Computed values

SrPbTe$_2$ in P$\bar{3}$1m, trigonal
functional: DFT-PBEsol
θ$_D$ from the mean sound velocity: 171.3 K

Sr2YAgSe4 in P2/m
functional: DFT-r2SCAN
θ$_D$ from the mean sound velocity: 244.9 K

LaAuSi in Cmcm, orthorhombic
functional: DFT-PBEsol
θ$_D$ from the mean sound velocity: 263.2 K

BaTa$_2$Se$_6$ in C2/m, monoclinic
functional: PET-MAD-S 1.6 (machine-learned potential)
θ$_D$ from the mean sound velocity: 161.6 K

Mn2ZrWO8 in Cmmm
functional: DFT-PBEsol
remark: not the ground state
θ$_D$ from the mean sound velocity: 506.8 K

Hf$_5$TaRu$_6$ in Immm, orthorhombic
functional: DFT-PBEsol
θ$_D$ from the mean sound velocity: 345.0 K

CaAgGa$_4$ in C2/m, monoclinic
functional: DFT-PBEsol
θ$_D$ from the mean sound velocity: 201.3 K

MoTaAs$_3$ in C2/m, monoclinic
functional: MACE-MPA-0 (machine-learned potential)
θ$_D$ from the mean sound velocity: 359.1 K

Cr$_2$MoCo$_5$ in Cmmm, orthorhombic
functional: PET-OMat-S (machine-learned potential)
θ$_D$ from the mean sound velocity: 518.2 K

Fe$_2$Co$_5$Pd$_5$ in C2/m, monoclinic
functional: EAM (force field)
θ$_D$ from the mean sound velocity: 335.4 K

Rh3Co2Al5 in P2/m
functional: PET-OMat-S (machine-learned potential)
θ$_D$ from the mean sound velocity: 505.9 K

Ta$_6$Mo$_5$Co in Immm, orthorhombic
functional: DFT-PBEsol
θ$_D$ from the mean sound velocity: 359.2 K

MgAs2 in Pna21
functional: DFT-r2SCAN
θ$_D$ from the mean sound velocity: 261.4 K

TiCo$_2$NiSi$_2$ in P2$_1$/m, monoclinic
functional: DFT-PBEsol
θ$_D$ from the mean sound velocity: 511.2 K

Be2SnSiP4 in I-4
functional: DFT-PBEsol
θ$_D$ from the mean sound velocity: 527.1 K

La3Al3Ga2SnO14 in P321
functional: MACE-MPA-0 (machine-learned potential)
θ$_D$ from the mean sound velocity: 388.6 K

Cs$_3$RbGd$_4$Se$_8$ in R$\bar{3}$m, rhombohedral
functional: PET-OMat-S (machine-learned potential)
θ$_D$ from the mean sound velocity: 197.7 K

Pd8AuSn2 in Immm
functional: DFT-PBEsol
θ$_D$ from the mean sound velocity: 257.1 K

ScInTe$_2$ in R$\bar{3}$m, rhombohedral
functional: DFT-r2SCAN
θ$_D$ from the mean sound velocity: 212.7 K

Ta$_4$Pd in P$\bar{1}$, triclinic
functional: DFT-PBEsol
θ$_D$ from the mean sound velocity: 266.3 K

PtAg2Cu3 in Pmmm
functional: DFT-PBEsol
θ$_D$ from the mean sound velocity: 267.6 K

Zn$_2$HgSe$_3$ in P1, triclinic
functional: PET-OMat-S+D3(BJ) (machine-learned potential)
θ$_D$ from the mean sound velocity: 215.7 K

W5Al in C2/m
functional: SevenNet-0 (machine-learned potential)
θ$_D$ from the mean sound velocity: 206.2 K

Ca$_2$BiPO$_6$ in Cmc2$_1$, orthorhombic
functional: MACE-MPA-0+D3(BJ) (machine-learned potential)
θ$_D$ from the mean sound velocity: 365.1 K

FeCo$_5$Ni$_6$ in Immm, orthorhombic
functional: PET-OMat-S (machine-learned potential)
θ$_D$ from the mean sound velocity: 479.0 K

BaBi$_5$ in Immm, orthorhombic
functional: DFT-PBEsol
remark: doubtful: it relaxed to a cell whose proportions differ from the given one's by over 8%
θ$_D$ from the mean sound velocity: 121.2 K

TaNbPt$_4$Al$_{10}$ in Cmmm, orthorhombic
functional: PET-OMat-S (machine-learned potential)
θ$_D$ from the mean sound velocity: 324.9 K

Ba$_4$PtP in C2/c, monoclinic
functional: DFT-PBEsol
θ$_D$ from the mean sound velocity: 121.6 K

Ti$_3$RhCo$_5$Ir$_3$ in P2/m, monoclinic
functional: DFT-r2SCAN
θ$_D$ from the mean sound velocity: 480.7 K

ZnGeSbAs in I212121
functional: DFT (LDA)
θ$_D$ from the mean sound velocity: 280.5 K

Y3Cu2 in Cmmm
functional: DFT-PBEsol
θ$_D$ from the mean sound velocity: 227.7 K

Zr$_2$Au$_2$AlGa in P$\bar{4}$m2, tetragonal
functional: DFT-HSE06
θ$_D$ from the mean sound velocity: 313.4 K